the gas-phase reaction IrO2 → IrO + O was studied in a collision-limit estimate on PBE0-D3(BJ) with Lindemann falloff (remark: not checked against measurements; spin-orbit coupling is treated only roughly), where its log10(k_max / s⁻¹) at 300 °C in 100 Pa N2, with k_max an upper bound on the rate constant equals -38.0. gaseous AlCl2(NMe2) (name: dichloro(dimethylamido)aluminium) was studied in ωB97M-V//ωB97X-D3(BJ) (remark: not checked against measurements), where its adiabatic IE equals 8.41 eV, its electron affinity (adiabatic) equals 0.59 eV and its vertical detachment energy of the anion equals 1.68 eV. Within r2SCAN+rVV10, vacancy-compensated Hf-doped zinc-blende Al0.67Sc0.33N (Hf on 6.25% and vacancies on 2.08% of cation sites) (no applied stress, one SQS realization with cell contents Al28Sc16Hf3N48) is found to have an average QTAIM atomic charge of Al of 2.48 e, an average QTAIM atomic charge of Sc of 1.87 e, an average QTAIM atomic charge of Hf of 2.27 e and an average QTAIM atomic charge of N of -2.21 e. the gas-phase reaction Ir(acac)3 → Ir(acac)2 + acac (acac: acetylacetonate) was studied in ωB97M(2)//PBE0-D3(BJ) (remark: not checked against measurements), where its 298 K enthalpy of reaction equals 330.1 kJ/mol. substitutional C at the Si site 4.2 Å below the Ru/Si-terminated CsCl-type RuSi(110) surface (off-site relaxation of C) was studied in rev-vdW-DF2, where its perpendicular height of carbon measured from the outermost atoms of the clean surface equals -3.21 Å, its off-centre displacement of the carbon atom equals 1.47 Å, its shortest C–Si distance equals 1.86 Å, its shortest C–Ru distance equals 2.07 Å, its Bader charge on C equals -1.19 e and its maximum host-atom displacement equals 0.38 Å. Interstitial O in BN in F-43m (charge +1, 1 unpaired electron) was studied in PBEsol (partly with r2SCAN force constants) + T-matrix (remark: not checked against measurements; the defect's scattering is probably a little low; a weak resonance can come from the cell's size; leaves out scattering by the defect's spin or reorientation; from a small supercell, whose images affect the defect strongly), where its resonant frequency of phonon–defect scattering equals 9.5 THz. the gas-phase reaction Al2H2(CH3)4 → 2 AlH(CH3)2 was studied in RPBE//PBE0-D3(BJ) (remark: not checked against measurements), where its ΔH_diss(298 K) equals 118.1 kJ/mol. the Cu–Y pair (neutral atoms, isolated) (lowest electronic state found, unrestricted calculation) was studied in scalar-relativistic CCSD(T) (remark: unlike r2SCAN's), where its Nα − Nβ at R = 1.8 Å equals 0.00 and its Nα − Nβ at R = 2 Å equals 0.00. the aqueous cleavage of the Si-C bond of Si(OH)3-CH2OH (a cluster model of a low-k film, as made or after a plasma) by OH⁻ (3 additional explicit H₂O, etchant at 1 mol L⁻¹, associative reaction path) was studied in ωB97M-V/C-PCM//B3LYP-D4 (remark: this method missed its lab check), where its overall free-energy barrier ΔG‡ (25 °C, largest climb from the reactants or any earlier minimum) equals 105.7 kJ/mol and its log₁₀(k_TST/s⁻¹) per bond (25 °C, [etchant] = 1 M) equals -5.7. Within BEEF-vdW on rev-vdW-DF2 geometries, an ordered monolayer of the phosphonic acid C10H6F17O3P (R-PO(OH)2 → RPO3* + H2, R = 1H,1H,2H,2H-perfluorodecyl) on pristine W(110) (Γ = 3.54 molecules nm⁻², 1/cell) (remark: not checked against measurements) is found to have an average reaction energy per adsorbate (uncoated surface and gas as reference, negative = favourable) of -3.76 eV and a work function of the bare surface of 5.06 eV. a single Al adatom on Al(111) with Zn in a quarter of its top layer was studied in DFT-PBEsol (remark: not checked against measurements; the added element's arrangement is assumed), where its Ed (hopping, easiest direction) equals 0.149 eV and its activation barrier for atomic exchange between the adatom and the surface layer equals 0.308 eV. Within LAK on r2SCAN geometries, an O vacancy (charge +1; the missing O was bonded to 4 In; nearest metals In at 1.9 Å, In at 2.2 Å, In at 2.2 Å, In at 2.7 Å and In at 4.0 Å) in amorphous In2O3 (remark: not checked against measurements; a learned potential made the glass; it may ionize in a larger cell; this form is never the stable one in HSE06) is found to have an rms width of the whole ESR spectrum from In, Ga and H hyperfine coupling of 372.9 mT, a second-moment width √M2 of the full In, Ga and H ESR hyperfine envelope omitting the nucleus with the largest share of M2 of 20.6 mT and a normalized participation ratio of the spin density (~180-atom cell) of 0.041.